Simulation summary

formula; system; functional; remark; result
a free-standing (101) film of 8 cation layers cut from polar orthorhombic (Pmn21) HfO2; indexed on a 3.4 × 5.1 × 3.8 Å cell, bare, faces named by its polarization as cut; r2SCAN on r2SCAN+rVV10 geometries; "not checked against measurements; the film left that phase as it relaxed, and what it became depends on the search"; "slab energy in excess of the bulk crystal divided by the total area of both surfaces 1.692 J/m²; relative energy ΔE referenced to monoclinic P21/c bulk 470.0 meV per cation; E_vac(P+ face) − E_vac(P− face) 0.09 eV"
a free-standing (111) film of 5 cation layers cut from polar orthorhombic (Pca21) ZrO2; polar axis c, with 4 × (O replaced by NH) on each face per 46 Å² cell; one-shot HSE06 on r2SCAN+rVV10 orbitals and geometries; "not checked against measurements; includes the effect of the field from its faces' net charge"; "slab excess energy over the bulk crystal and isolated NH3 and H2O at 0 K, divided by the combined area of both faces 2.687 J/m²; excess energy over the bulk monoclinic (P21/c) polymorph and free NH3 and H2O molecules at 0 K 829.7 meV per cation; surface functionalization energy per O replaced by NH (from the bare film, reactant NH3, byproduct H2O, negative if downhill) 1.029 eV"